Computed values

| Crystal | Space group | System | Method | Remark | Result |
|---|---|---|---|---|---|
| Cu3Cd3P4 | P-43m | - | PET-OMAD-S (machine-learned potential) | - | formation energy per atom 0.13 eV/atom |
| trigonal ordered Cd0.5Zn0.5S0.5Se0.5 | P3m1 | -1.2% biaxial strain parallel to (0001) | Stillinger-Weber (force field) | without LO-TO splitting | highest phonon wavenumber at q = 0 (without LO–TO splitting) 430 cm^-1 |